Na3BaSr2AsSb2 (space group Amm2) / PET-MAD-S 1.6 (machine-learned potential) / E_f: -1.06 eV per atom
HgGeS (space group P3m1) / MS1 (remark: doubtful: it includes the strain energy of another functional's geometry) / E_f: -0.10 eV per atom
intermetallic PtNi₂CuAl₄ (space group P4mm, No. 99) / PBEsol / E_f: -0.63 eV per atom
AlB2-type YB2 (space group P6/mmm) / r2SCAN+D3(BJ) / E_f: -0.67 eV per atom
IrGe4 (space group Ccce) / r2SCAN+SOC (remark: doubtful: it includes the strain energy of another functional's geometry) / E_f: -0.02 eV per atom
majindeite (Mg₂Mo₃O₈) / LDA (remark: doubtful: it includes the strain energy of another functional's geometry) / E_f: -2.42 eV per atom
magnesium platinum sulfide Mg₂PtS₄ (space group Imma, No. 74) / r²SCAN / E_f: -1.04 eV per atom
intermetallic Mg₃Pt₂PdGa₃ (space group P6̄2m, No. 189) / PBEsol / E_f: -0.65 eV per atom